DFT results

| crystal | symmetry | system | theory | remark | result |
|---|---|---|---|---|---|
| 4H-SiC | - | vacant C site (VC), on the quasi-cubic site of C, net spin 0 μB at charge 0 and 1 μB at charge -1 | DD-r2SCAN | one charge is never the lowest (negative U) | generalized coordinate change ΔQ, charge states 0/-1 2.48 amu^½ Å; largest atom displacement on changing charge state, 0/-1 0.28 angstrom |
| m-HfO₂ | - | Se on the O site (SeO), on the O site with 4 Hf neighbours at a mean 2.20 Å, net spin 0 μB at charge +4 and 1 μB at charge +3, in a metastable form at charge +3 | DFT-HSE06 | it has rearranged away from the named sites; one charge is never the lowest (negative U) | generalized coordinate change ΔQ, charge states +4/+3 4.29 amu^½ Å; largest atom displacement on changing charge state, +4/+3 0.35 angstrom |
| MgO | Fm-3m | S on O's site, net spin 1 μB at charge +1 and 0 μB at charge 0 | HISS | - | generalized coordinate change ΔQ, charge states +1/0 1.32 amu^½ Å; largest atom displacement on changing charge state, +1/0 0.13 angstrom |
| diamond (C) | - | Be substitutional (BeC), net spin 3 μB at charge +1 and 2 μB at charge 0 | DFT-HSE06 | the spin is unsure | generalized coordinate change ΔQ, charge states +1/0 0.42 amu^½ Å; largest atom displacement on changing charge state, +1/0 0.08 angstrom |
| c-Si | - | Au in an interstitial position (Auᵢ), net spin 0 μB at charge +1 and 1 μB at charge 0 | DD-r2SCAN | one charge is never the lowest (negative U) | generalized coordinate change ΔQ, charge states +1/0 16.41 amu^½ Å; largest atom displacement on changing charge state, +1/0 1.14 angstrom |
| quartz (SiO₂) | P3₂21 | Zn on the Si site (ZnSi), net spin 1 μB at charge -1 and 0 μB at charge -2 | HISS | - | generalized coordinate change ΔQ, charge states -1/-2 3.31 amu^½ Å; largest atom displacement on changing charge state, -1/-2 0.30 angstrom |
| zinc-blende SiGe | - | Fe in an interstitial position (Feᵢ), an ordered alloy, net spin 3 μB at charge +1 and 2 μB at charge 0 | DFT-HSE06 | - | generalized coordinate change ΔQ, charge states +1/0 1.56 amu^½ Å; largest atom displacement on changing charge state, +1/0 0.12 angstrom |
| beta-Si₃N₄ | P6₃/m | vacant N site complexed with Ge on the Si site (VN–GeSi), on the N site with 3 Si neighbours at a mean 1.74 Å, net spin 0 μB at charge -1 and 1 μB at charge -2, in a metastable form at charge -1 | DFT-HSE06 | - | generalized coordinate change ΔQ, charge states -1/-2 1.98 amu^½ Å; largest atom displacement on changing charge state, -1/-2 0.20 angstrom |
| HfZrO₄ | Pc | Cu on the Hf site (CuHf), net spin 2 μB at charge -1 and 1 μB at charge -2 | DD-r2SCAN | - | generalized coordinate change ΔQ, charge states -1/-2 1.96 amu^½ Å; largest atom displacement on changing charge state, -1/-2 0.23 angstrom |
| wurtzite GaN | P6₃mc | Re on the Ga site (ReGa), net spin 1 μB at charge +1 and 0 μB at charge 0 | DFT-HSE06 | - | generalized coordinate change ΔQ, charge states +1/0 1.65 amu^½ Å; largest atom displacement on changing charge state, +1/0 0.09 angstrom |
| wurtzite AlN | P6₃mc | Sn on the Al site (SnAl), net spin 1 μB at charge 0 and 0 μB at charge -1 | DD-r2SCAN | one charge is never the lowest (negative U) | generalized coordinate change ΔQ, charge states 0/-1 3.75 amu^½ Å; largest atom displacement on changing charge state, 0/-1 0.64 angstrom |
| oxygen vacancy (V_O) close to the interface between amorphous HfO₂ and amorphous InGa₃Zn₂O₈ | - | 3.0 Å into the amorphous HfO2 from interface 2, at a site bonded to 3 Hf | DFT-HSE06 | one site in one model; one charge is only metastable; not converged with the cell's size; a lower structure may be missing; this method missed its lab check; includes rebonding | offset ΔQ of the potential energy minima in the configuration coordinate diagram, +2/0 20.9 amu^½ Å |
| monoclinic ZrO₂ | P2₁/c | vacant Zr site (VZr), net spin 0 μB at charge 0 and 1 μB at charge -1 | DD-r2SCAN | - | generalized coordinate change ΔQ, charge states 0/-1 5.08 amu^½ Å; largest atom displacement on changing charge state, 0/-1 0.82 angstrom |
| cubic In₂O₃ | - | O interstitial (Oᵢ), net spin 1 μB at charge -1 and 0 μB at charge -2 | DFT-HSE06 | one charge is never the lowest (negative U) | generalized coordinate change ΔQ, charge states -1/-2 3.50 amu^½ Å; largest atom displacement on changing charge state, -1/-2 0.25 angstrom |
| alpha-Al₂O₃ | R3̄c | Se on the O site (SeO), net spin 1 μB at charge +1 and 0 μB at charge 0 | DD-r2SCAN | one charge is never the lowest (negative U) | generalized coordinate change ΔQ, charge states +1/0 1.39 amu^½ Å; largest atom displacement on changing charge state, +1/0 0.14 angstrom |
| beta-Ga2O3 | C2/m | Te on O's site, on the O site with 3 Ga neighbours at a mean 1.91 Å, net spin 1 μB at charge +5 and 0 μB at charge +4 | HISS | it has rearranged away from the named sites; one charge is never the lowest (negative U); the same atoms are lower as another defect; an unsure charge correction | generalized coordinate change ΔQ, charge states +5/+4 5.94 amu^½ Å; largest atom displacement on changing charge state, +5/+4 0.50 angstrom |
| an O vacancy near the interface of HfO2/SiO2 on Si(001) | - | 2.1 Å into the amorphous SiO2 from interface 2, the first interface of SiO2 with HfO2, at a site bonded to 2 Si | DFT-HSE06 | one site in one model; a metastable level; includes a wider rearrangement of the stack; not converged with the cell's size; this method missed its lab check | offset ΔQ of the potential energy minima in the configuration coordinate diagram, +2/+1 3.8 amu^½ Å |
| terminal O atom attached to only one Hf near the a-HfO₂/monolayer WS₂ heterointerface | - | 2.0 Å into the amorphous HfO2 from interface 1 | HSE06+D3(BJ) | one site in one model; a metastable level; this method missed its lab check; includes rebonding | offset ΔQ of the potential energy minima in the configuration coordinate diagram, +1/0 9.5 amu^½ Å |
| InGaZnO₄ | P2/m | vacant O site complexed with Hf on the In site (VO–HfIn), with its cations ordered, on the In site with 6 O neighbours at a mean 2.19 Å and the O site with 3 In + 1 Zn neighbours at a mean 2.12 Å, net spin 1 μB at charge +2 and 0 μB at charge +1, in a metastable form at charge +2 | DFT-HSE06 | one charge is never the lowest (negative U); the pair isn't bound at some charges | generalized coordinate change ΔQ, charge states +2/+1 5.94 amu^½ Å; largest atom displacement on changing charge state, +2/+1 0.61 angstrom |
| interstitial H near the interface of GeO2 on Ge(001) | - | 0.8 Å into the amorphous GeO2 from interface 1, bonded to 1 O at charge +1, bonded to 1 O at charge -1 | DFT-HSE06 | one site in one model; includes a wider rearrangement of the stack; the H stays a proton, with its electrons on the stack's own atoms; this method missed its lab check; includes rebonding | offset ΔQ of the potential energy minima in the configuration coordinate diagram, +1/-1 16.3 amu^½ Å |
| near-interface H interstitial in Al₂O₃/Si(001) | - | 0.2 Å into the Si from interface 2, the lower (001) face of Si against Al2O3, bonded to 1 O at charge +1, bonded to 1 Si at charge -1 | DFT-HSE06 | one site in one model; not converged with the cell's size; its depth differs with its charge; this method missed its lab check; includes rebonding | offset ΔQ of the potential energy minima in the configuration coordinate diagram, +1/-1 15.5 amu^½ Å |
| hafnon (HfSiO₄) | - | vacant Si site (VSi), net spin 2 μB at charge 0 and 1 μB at charge -1 | DFT-r2SCAN | the same atoms are lower as another defect | generalized coordinate change ΔQ, charge states 0/-1 3.30 amu^½ Å; largest atom displacement on changing charge state, 0/-1 0.49 angstrom |
| oxygen vacancy near the interface of nitridation-treated SiO₂ on the polar surfaces of 4H-SiC | - | 3.0 Å into the amorphous SiO2 from interface 1, the Si face, (0001), of 4H-SiC against nitrided SiO2, at a site bonded to 2 Si | DFT-HSE06 | one site in one model; a lower state of another sort isn't counted; this method missed its lab check; includes rebonding | offset ΔQ of the potential energy minima in the configuration coordinate diagram, +2/0 8.1 amu^½ Å |
| interstitial H atom near the interface of Al₂O₃ with GaN(0001) | - | 4.6 Å into the amorphous Al2O3 from interface 2, the N face, (000-1), of GaN against Al2O3, bonded to 1 O at charge +1, bonded to 1 Al at charge -1 | DFT-HSE06 | one site in one model; one charge is only metastable; its depth differs with its charge; this method missed its lab check; includes rebonding | offset ΔQ of the potential energy minima in the configuration coordinate diagram, +1/0 6.4 amu^½ Å |